Calculated properties

Calculations on AlBN2 [P3m1] with GGA-PBEsol yield a directional harmonic mean hole mass ⟨1/m_h*⟩⁻¹ of 0.836 m_0.
With PET-MAD-S 1.6 (machine-learned potential), we obtain for TaNb2N3 (tantalum niobium nitride) [R32] (biaxially strained by -1% in the (0001) plane) a V/N of 10.7 Å3/atom.
Calculations on orthorhombic V2O5 [Pmmn] (biaxially strained by -1.5% in the (100) plane) with LDA (remark: doubtful: it relaxed to a cell whose proportions differ from the given one's by over 8%) yield a m_e* of 2.13 m_0.
Calculations on Ba2ZrGeO6 [Amm2] (on the lattice of Pb2ZrGeO6) with GGA-PBEsol yield a K_0 of 131 GPa.